We ran DFT (PBE) on Hf<sub>2</sub>NiCu (P2<sub>1</sub>/m, No. 11) (no spin) and found that its elastic shear modulus is 44 GPa and its Young modulus is 120 GPa.